Simulation summary

crystal  symmetry  functional  remark  D(E) averaged from about 0.2 eV below to about 0.2 eV above E$_{F}$ [states/eV per atom]  average band velocity magnitude at E$_{F}$ [10⁵ m/s]
WMo$_{2}$Re  No. 123  v2-sregTM  doubtful  0.875  4.244